DFT results

r2SCAN predicts that Mg3ZnTi2O8 [R-3m] has a minimum optical phonon frequency ω_min at the Γ point (imaginary modes negative) of 145.0 cm-1, a ⟨ε∞⟩ of 3.831, a long-wavelength index of refraction (isotropic average) of 1.957 and an optical birefringence (extraordinary minus ordinary) of -0.063. optB88-vdW gives antiperovskite La₃InN [Pm-3m] a density of states N(E) averaged over approximately EF ± 0.4 eV of 0.595 states/eV per atom. SOGGA gives MoSi2-type Au₂Al (-1% isotropic strain within the (001) plane) a minimum optical phonon frequency ω_min at the Γ point (imaginary modes negative) of 96.70 cm-1. SCAN gives tetragonal silver niobate [P4mm] a strong optical absorption onset E_onset at 10 μm⁻¹ of 2.945 eV, a reflectivity R(λ = 589 nm) of 22.72 %, a refractive index n (λ = 589 nm) of 2.817, an optical extinction coefficient at a wavelength of 589 nm of 0.100, a refractive index n (λ = 193 nm) of 1.627 and an optical extinction coefficient at a wavelength of 193 nm of 1.520.